Simulation summary

deposition of iridium on Ir(100) by thermal ALD cycles of Ir(CF3COCHCOCF3)(CO)$_2$/HCOOH, doses: 10 Pa for 2 s then 100 Pa for 10 s, with 5 s purges, hfac: hexafluoroacetylacetonate
functional: a mean-field microkinetic model on rev-vdW-DF2 (worse than guessing on published processes)
remark: this model missed its lab check; the model has no sink for the precursor's carbon, so any that stays limits growth; self-limited growth, with solid C favoured
net Ir GPC at 400 °C: 1.3 atoms/nm²